DFT results

Compound & Case & Method & Remark & Result \\
\hline
non-crystalline Si$_{3}$N$_{4}$ with 4.3 surface NH$_{2}$ and 4.3 surface NH per square nanometer & reaction C5H9O2* + H2 → tBuCOOH + H* at a full inhibitor layer of pivalic acid (bound by tBuCOOH + NH2* → C5H9O2* + NH3; 3.4 per nm²), 1.16 nm² surface unit cell, gas-phase pressure of 10 Pa & transition-state theory on ωB97M-V//r2SCAN+rVV10 & r2SCAN+rVV10 missed its lab check on layers' densities and losses; a higher saddle may lie on the way; its edge-sharing tetrahedra may be unusually reactive; one patch of a glass that a learned potential made; the loss may only thin the layer; the slab has a lower form & base-10 logarithm of the per-site net rate in s⁻¹ at 150 °C, assuming no competing reactions -22.6; base-10 logarithm of the per-site net rate in s⁻¹ at 250 °C, assuming no competing reactions -18.0; base-10 logarithm of the per-site net rate in s⁻¹ at 350 °C, assuming no competing reactions -14.8; base-10 logarithm of the per-site net rate in s⁻¹ at 450 °C, assuming no competing reactions -12.5 \\
amorphous SiO$_{2}$ film surface with an areal OH density of 4.1/nm² & reaction O-[C5H13O2Si]* + HfCp2Me2 → O-Hf(C5H5)2Me* + [C5H13O2Si]Me (HfCp2Me2 = bis(cyclopentadienyl)dimethylhafnium) at a full inhibitor layer of trimethoxy(propyl)silane (bound by Si(nPr)(OMe)3 + H* → SiC5H13O2* + CH4O; 2.8 per nm²), 1.45 nm² surface unit cell, gas-phase pressure of 10 Pa & transition-state theory on HSE06-D3(BJ)//r2SCAN+rVV10 & not checked against measurements; from a constrained structure, not a true saddle; one patch of a glass that a learned potential made; the final products' energy is unknown; the slab has a lower form; with estimated vibrations & base-10 logarithm of the per-site net rate in s⁻¹ at 150 °C, assuming no competing reactions -36.1; base-10 logarithm of the per-site net rate in s⁻¹ at 250 °C, assuming no competing reactions -29.6; base-10 logarithm of the per-site net rate in s⁻¹ at 350 °C, assuming no competing reactions -25.1 \\
clean (0001) facet of Ru & reaction RuCpEt(CO)2 → Ru(C5H5)Et(CO)* + CO* (RuCpEt(CO)2 = dicarbonyl(cyclopentadienyl)(ethyl)ruthenium) at a full inhibitor layer of (dimethylamino)trimethylsilane (bound by SiMe3(NMe2) → SiC5H14N* + ½ H2; 1.9 per nm²), less one molecule per cell,, 1.57 nm² surface unit cell, gas-phase pressure of 10 Pa & transition-state theory on r2SCAN+rVV10 & not checked against measurements; the product can fall back, so it assumes a further step that takes 1 s; with estimated vibrations & base-10 logarithm of the per-site net rate in s⁻¹ at 150 °C, assuming no competing reactions 2.3; base-10 logarithm of the per-site net rate in s⁻¹ at 250 °C, assuming no competing reactions 2.1; base-10 logarithm of the per-site net rate in s⁻¹ at 350 °C, assuming no competing reactions 1.9 \\
clean (0001) facet of Co & reaction [C4H9S]* + Ru(EtCp)2 → EtCp* + [C4H9S]Ru(EtCp) (Ru(EtCp)2 = bis(ethylcyclopentadienyl)ruthenium) at a full inhibitor layer of butanethiol (bound by BuSH → C4H9S* + ½ H2; 6.1 per nm²), less one molecule per cell,, 1.47 nm² surface unit cell, gas-phase pressure of 10 Pa & transition-state theory on optB88-vdW//r2SCAN+rVV10 & not checked against measurements; a structure isn't fully relaxed; an inhibitor lifts off the surface, over an unknown barrier; from a constrained structure, not a true saddle; the final products' energy is unknown; with estimated vibrations & base-10 logarithm of the per-site net rate in s⁻¹ at 150 °C, assuming no competing reactions -35.8; base-10 logarithm of the per-site net rate in s⁻¹ at 250 °C, assuming no competing reactions -29.2; base-10 logarithm of the per-site net rate in s⁻¹ at 350 °C, assuming no competing reactions -24.7 \\
amorphous HfO$_{2}$ film surface with an areal OH density of 6.7/nm² & reaction SiMe2(tBu)(NMe2) → SiMe2(tBu)* + NMe2* (with further changes of bonds; SiMe2(tBu)(NMe2) = (tert-butyl)(dimethylamino)dimethylsilane), 1.19 nm² surface unit cell, gas-phase pressure of 10 Pa & transition-state theory on r2SCAN+rVV10 & this method missed its lab check on sticking probabilities; a lower path may exist; one patch of a glass that a learned potential made; other bonds change too; with estimated vibrations & base-10 logarithm of the per-site net rate in s⁻¹ at 150 °C, assuming no competing reactions -16.1; base-10 logarithm of the per-site net rate in s⁻¹ at 250 °C, assuming no competing reactions -13.9; base-10 logarithm of the per-site net rate in s⁻¹ at 350 °C, assuming no competing reactions -12.3; base-10 logarithm of the per-site net rate in s⁻¹ at 450 °C, assuming no competing reactions -11.2 \\
amorphous MoO$_{3}$, OH coverage 4.1 nm⁻² (native MoOx model) & reaction OH* + H2 → H* + H2O, 1.46 nm² surface unit cell, gas-phase pressure of 10 Pa & transition-state theory on rev-vdW-DF2//r2SCAN+rVV10 & r2SCAN+rVV10 missed its lab check on barriers; a higher saddle may lie on the way; a lower path may exist; one patch of a glass that a learned potential made; other bonds change too & base-10 logarithm of the per-site net rate in s⁻¹ at 150 °C, assuming no competing reactions -16.7; base-10 logarithm of the per-site net rate in s⁻¹ at 250 °C, assuming no competing reactions -12.3; base-10 logarithm of the per-site net rate in s⁻¹ at 350 °C, assuming no competing reactions -9.3; base-10 logarithm of the per-site net rate in s⁻¹ at 450 °C, assuming no competing reactions -7.2 \\
clean (111) facet of Cu & reaction Hf(NEtMe)4 → Hf(NEtMe)3* + NEtMe* (Hf(NEtMe)4 = tetrakis(ethylmethylamido)hafnium), 1.48 nm² surface unit cell, gas-phase pressure of 10 Pa & transition-state theory on optB88-vdW//r2SCAN+rVV10 & r2SCAN+rVV10 missed its lab check on sticking probabilities; the product can fall back, so it assumes a further step that takes 1 s & base-10 logarithm of the per-site net rate in s⁻¹ at 150 °C, assuming no competing reactions 3.4; base-10 logarithm of the per-site net rate in s⁻¹ at 250 °C, assuming no competing reactions -0.2; base-10 logarithm of the per-site net rate in s⁻¹ at 350 °C, assuming no competing reactions -2.8; base-10 logarithm of the per-site net rate in s⁻¹ at 450 °C, assuming no competing reactions -4.6 \\
amorphous TiO$_{2}$ film surface with an areal OH density of 4.1/nm² & reaction C6H11O* + H2O → C6H12O + OH* at a full inhibitor layer of 3-hexyne (bound by hexyne + H* → C6H11*; 2.7 per nm²), 1.46 nm² surface unit cell, gas-phase pressure of 10 Pa & transition-state theory on r2SCAN+rVV10 & this method missed its lab check on layers' densities and losses; one patch of a glass that a learned potential made; the loss may only thin the layer & base-10 logarithm of the per-site net rate in s⁻¹ at 150 °C, assuming no competing reactions 0.3; base-10 logarithm of the per-site net rate in s⁻¹ at 250 °C, assuming no competing reactions 0.3; base-10 logarithm of the per-site net rate in s⁻¹ at 350 °C, assuming no competing reactions 0.4; base-10 logarithm of the per-site net rate in s⁻¹ at 450 °C, assuming no competing reactions 0.4 \\